First-principles data

Task: estimate the r2SCAN+U result for rhombohedral Ca1 Mn1 O48 P12 Ti8 (space group R3̄, #148).
Answer: magnetic moment 0.07 μB/atom